Compound, Space group, Functional, Remark, Result
GeW2O7, C2/c, r2SCAN+U+rVV10, -, V/N 11 Å³ per atom
TaAu2SbO6, C2/m, SCAN, -, V/N 15 Å³ per atom
CaTiP2O6, P21, r2SCAN+U, -, ρ_calc 3.15 g/cm^3; decomposition energy (negative if stable) 98 meV per atom
intermetallic Sc6Mn3Ni7Ga2, C2/m, r2SCAN, -, ρ_calc 6.22 g/cm^3; decomposition energy (negative if stable) 34 meV per atom; cohesive energy 4.46 eV per atom; electronic density of states at the Fermi level N(EF) 0.54 per eV per atom
BiCuC2O6, P21, r2SCAN+rVV10, -, magnetization M 0.0 μ_B/atom
GeNb2O7, Pnma, "PET-MAD, harmonic, on a structure that the potential relaxed and DFT didn't", -, "lowest Γ-point optical phonon frequency from a machine-learned potential (negative if imaginary) 37 cm⁻¹; highest Γ-point phonon frequency without LO-TO splitting (machine-learning potential) 939 cm⁻¹; minimum phonon frequency over cell-doubling q-points with a machine-learned interatomic potential (negative values denote imaginary frequencies) 23 cm⁻¹; most negative phonon frequency (MLIP, 0 if no imaginary modes) 0 cm⁻¹; highest phonon frequency from a machine-learned interatomic potential 955 cm⁻¹; average vibrational frequency calculated with a machine-learned force field 386 cm⁻¹"
silver bismuth oxide Ag2Bi2O3, P4/nmm, r2SCAN+rVV10, -, ρ_calc 9.15 g/cm^3; decomposition energy (negative if stable) 264 meV per atom; cohesive energy 3.55 eV per atom; electronic density of states at the Fermi level N(EF) 0.10 per eV per atom
copper iridium oxide CuIr2O5, P63/mmc, r2SCAN, the magnetic order is undecided, magnetization M 0.3 μ_B/atom